Simulation summary

crystal  symmetry  case  theory  remark  result
ordered GeS₀.₂Te₀.₈  No. 8  biaxially strained by -1.2% in the (001) plane  PBEsol  doubtful: the gap is so narrow that the bands may be inverted  hole mass (harmonic mean over directions) 0.053 m_e
W3MoSe6Te2  P3m1  -  GLLB-SC  -  hole mass (harmonic mean over directions) 1.007 m_e
cubic SrTiO₃  No. 221  biaxially strained by -0.75% in the (001) plane  LDA  doubtful  hole mass (harmonic mean over directions) 1.107 m_e
ordered GeHf₀.₅Ti₀.₅O₃  No. 107  -  PBEsol  -  hole mass (harmonic mean over directions) 0.635 m_e
Sr2CaTi3O9  P4/mmm  at 1.5 GPa  PBEsol  doubtful  hole mass (harmonic mean over directions) 1.121 m_e
Al₃P₂As  No. 156  -  LDA  -  hole mass (harmonic mean over directions) 0.309 m_e; shear modulus (Hill average) 47.03 GPa; Young's modulus (Hill average) 118.8 GPa; elastic constant C11 155.4 GPa; elastic constant C12 52.58 GPa
ordered Sc₀.₅In₀.₅N  No. 123  -0.5% [110] uniaxial strain  LAK  doubtful  hole mass (harmonic mean over directions) 0.553 m_e
ordered Ge₀.₅Si₀.₅O₂  No. 4  +3% [100] uniaxial strain  MS2  doubtful  hole mass (harmonic mean over directions) 2.886 m_e